At the B2GP-PLYP-D3(BJ)//ωB97X-D3(BJ) level, the TaCl$_{3}$(OCH$_{2}$CF$_{3}$) + Cl channel of gas-phase TaCl$_{4}$(OCH$_{2}$CF$_{3}$) dissociation (remark: not checked against measurements) shows a bond dissociation energy (BDE) at 0 K of 3.97 eV.
At the DFT-HSE06 level, N on O's site in amorphous In-Ga-Zn oxide (In:Ga:Zn = 5:1:3) (at an O site originally bonded to Zn at 1.90 Å, Zn at 2.10 Å, In at 2.11 Å, In at 2.15 Å) (remark: a learned potential made the glass; not checked against measurements, and a related check on crystals missed; the RPA puts such levels lower in energy; one site in one model) shows a (+/−) level's depth below the conduction band minimum of 0.58 eV.